PET-MAD run on Ba2Ru3ZnP4 (P4/nmm), temperature: 1600 finished: maximum minus minimum axial CTE (300–1600 K, uMLIP MD) = 1.2 ppm/°C